| Crystal | Space group | Functional | Free-carrier plasma frequency ωp [eV] |
|---|---|---|---|
| NiCuBe2 intermetallic | Fm-3m | r2SCAN, from the optical spectrum | 8.56 |